Simulation summary

Task: estimate the r²SCAN result for Ta (space group Im-3m) (under a constant hydrostatic tension of 2 GPa, in tension along [100], other stresses relaxed, stress and strain counted from the hydrostatic state).
Answer: stiffness of the softest long-wavelength acoustic wave (at 15% tensile strain) 12.9 GPa